Calculated properties

## Zr4VMoC2N2 [Pmma]
DFT (r2SCAN) results
incompressibility: 237 GPa

## Zn2InGaSb2Te2 [P1]
r2SCAN+rVV10 results
shear modulus: 25 GPa
Young's modulus E: 64 GPa

## Cs3In2AlTe6 [I4/mcm]
r2SCAN+rVV10 results
magnetic moment per atom: 0.00 μB per atom

## Hf3N4 [C2/m]
r2SCAN+rVV10 results
incompressibility: 213 GPa
lab value: Hf3N4 (cubic Th3P4 type, I-43d): bulk modulus = 250 GPa (approximate, preliminary, pressure derivative fixed at 4)

## ZrCoAs [Pnma], (210) face
DFT (r2SCAN) results
remark: on (210), with the saddle 0.29 eV below the gas
dissociative adsorption barrier of gas-phase NH3 (r2SCAN): 0.00 eV

## theta-Al2O3
G₀W₀@r2SCAN results
smallest direct bandgap in single-shot GW (G₀W₀) with spin–orbit effects: 8.44 eV
theoretical energy difference between the lowest direct and fundamental quasiparticle gaps (G₀W₀ including spin–orbit coupling): 0.37 eV

## V2GaB2 [Cmmm]
DFT (PBEsol) results
mean atomic volume: 9.9 Å³ per atom

## Sc5ON4 [I4/m], (310) face
DFT (r2SCAN) results
γ_surf: 1.39 J/m²

## Ba2InSb2F [P4_2/mcm]
hybrid DFT (HSE06) results
theoretical energy band gap: 1.50 eV

## PON [I212121]
r2SCAN+rVV10 results
mass density: 2.78 g cm⁻³
decomposition energy ΔE_d (compound minus competing phases): -57 meV per atom
cohesive energy of the solid: 5.05 eV per atom

## Bi2S3 [R-3m]
r2SCAN+rVV10 results
interlayer sliding barrier: 2.07 meV/Å^2
interlayer sliding barrier (at the harder gap if there are two): 2.07 meV/Å^2

## TiCr4As3S [C2/m]
DFT (PBEsol) results
mass density: 6.80 g cm⁻³
decomposition energy ΔE_d (compound minus competing phases): 76 meV per atom
DOS at the Fermi level: 0.40 per eV per atom

## Zn2OH(OH) [Cmc21]
DFT (r2SCAN) results
heat of formation: -1.02 eV per atom

## MgRuS2 [P-3m1], (01-12) face
DFT (r2SCAN) results
γ_surf: 0.97 J/m²

## LiAsTeO6 [P312]
DFT (r2SCAN) results
shear modulus: 41 GPa
Young's modulus E: 105 GPa

## YPtSbO6 [P-31c]
DFT (r2SCAN) results
incompressibility: 165 GPa

## Ti8C2N5 [P4_12_12]
DFT (r2SCAN) results
mean atomic volume: 10.3 Å³ per atom

## Cu2AuZn3 [Immm], (112) face
DFT (r2SCAN) results
vacuum work function: 4.47 eV

## Li5Ti10B24 [P6/mmm]
DFT (r2SCAN) results
mean atomic volume: 9.9 Å³ per atom

## Nb3CuC2S2 [P3m1], (10-13) face
DFT (r2SCAN) results
remark: perhaps lowered by a distortion
γ_surf: 1.22 J/m²

## Cd5Zn(OH)S5Cl [Pm], (001) surface
HSE06, as a correction to r2SCAN+rVV10 results
HSE06 depth of the valence band maximum below the vacuum level: 7.63 eV
EA (HSE06, most stable surface): 5.22 eV

## ordered W0.75Mo0.25 [Fm-3m], (110) face
DFT (r2SCAN) results
ΔE_ads of undissociated H2O at the r²SCAN level: -0.70 eV

## TiWAs4 [C2/m]
DFT (r2SCAN) results
magnetic moment per atom: 0.00 μB per atom

## LaIr2Si2 [I4/mmm], (103) surface
DFT (r2SCAN) results
vacuum work function: 3.82 eV

## Li2Mg3Ni [P-3m1], (10-12) face, spin polarisation off
DFT (r2SCAN) results
γ_surf: 0.81 J/m²

## Ca3As2 [Fddd], spin polarisation off
DFT (r2SCAN) results
mean atomic volume: 34.5 Å³ per atom

## Sr5Cr2N6 [C2/c]
DFT (r2SCAN) results
ECS flatness: 1.16
⟨γ⟩_Wulff: 0.72 J/m²

## Ca6MgRh2 [Immm]
r2SCAN+rVV10 results
remark: the magnetic order is undecided
magnetic moment per atom: 0.06 μB per atom

## Ga2SbO5 [Cmcm], (001) face
r2SCAN+rVV10 results
γ_surf: 0.22 J/m²

## Sr2Si3O8 [P2_1/c]
G₀W₀@r2SCAN results
theoretical difference between the direct and fundamental G0W0 band gaps without excitonic effects: 0.00 eV

## Ba4Be4Ge19 [I-43m], P on Ge's site
derived from HSE06, and from a hydrogen-like model (on r2SCAN's band mass), and from the study of a defect (r2SCAN, against HSE06's band edges) results
formation energy of ionized P with the Fermi level at the conduction band minimum: 0.14 eV

## LiInAlSbO6 [Pna2_1]
r2SCAN+rVV10 results
mean atomic volume: 11.0 Å³ per atom